Calculated properties

When tetragonal Ir2V [P4/mmm, tetragonal] is calculated with r2SCAN meta-GGA, the crystal density is 17.49 g/cc, the E_hull (compound itself excluded from the hull) is 38 meV/atom, the cohesive energy E_c is 6.84 eV atom⁻¹ and the DOS at the Fermi level is 0.54 per eV per atom.